Calculated properties

Compound  System  Theory  Direction-averaged optical dielectric constant  n∞ (orientational average)  ne − no  experiment
aluminum arsenide  on the lattice of AlP  r²SCAN  7.909  2.812  0.000  unstrained AlAs (F-43m): electronic permittivity = 8.16 (300 K), refractive index = 3.18 (at the band-gap energy)